According to AM05, BaPt4Cd in F-43m ((001) biaxial strain, ε = +2%) has a V/N of 19 A^3/atom.
According to GGA-PBEsol, BaLaCuS3 in Cmcm has an E_form of -1.8 eV/atom.
At the BLYP level, MgPd2Sb in Immm shows a calculated energy band gap of 0.0 eV.
At the SevenNet-0 (machine-learned potential) level, Y2Rh in Fm-3m shows an E_form of -0.6 eV/atom.
At the r2SCAN meta-GGA level, Au8Sn in I4/mmm (constrained to the Pt8Sn lattice) (remark: doubtful) shows a density of states within about 0.2 eV of the Fermi energy of 0.245 states/eV per atom.
At the mBEEF level, NaCuS in F-43m shows a V/N of 18 A^3/atom.
According to DFT-LDA, ScZrSnC in P-3m1 has an E_form of -0.8 eV/atom.
According to GGA-PBEsol, GaAlInB2N5 in Cm (-2.4% biaxial strain in the (001) plane, other dimensions held) has an ε(0) of 12.